DFT results

When TiPd₂Sn (#123) is calculated with HISS, the DOS near EF (about ±0.2 eV) is 0.286 states/eV per atom and the average band velocity magnitude at EF is 6.187 10⁵ m/s.